DFT results

[HSE06] tetragonal Cu2MgN4W (I-42m): theoretical energy gap = 0.00 eV